Calculated properties

| compound | case | functional | remark | result |
|---|---|---|---|---|
| O vacancy with added NH near the interface of amorphous HfO2 on amorphous In2O3 | 1.0 Å from interface 1 on the amorphous HfO2 side | DFT-r2SCAN | one site in one model; a metastable level in HSE06; the passivant doesn't stay bonded at the defect; the defect moves or rebonds away from this site; a nearby site is lower; a lower state of another sort isn't counted; includes a wider rearrangement of the stack; its depth differs with its charge; the same calculation in HSE06 missed its lab check | defect level (+4/+3) above E_V of a-In2O3 1.10 eV |
| non-crystalline Ta2O5 carrying 4.7 OH per nm² of surface | surface O atom (bonded to H and Ta, and to Al of the adsorbate; 2.3 Å below the adsorbate-free surface's top heavy atom) beside the adsorbed product of the step O-H* + O-AlMe2* → (O)2AlMe* + CH4 (earlier: AlMe3 monomer binds at O-H and loses Me as CH4), adsorbate coverage of 0.79 per nm² | PBEsol ΔSCF on r²SCAN+rVV10 geometries | its lab check passed, but had no case like this; one small patch, and a learned potential made the glass; the surface is metastable, as it has a lower form; the product may have lower forms | O 1s core-level binding energy (CLBE, from the surface's pre-adsorption vacuum level, aligned to one measured peak) 537.08 eV; O 1s CLS relative to the substrate component 1.74 eV |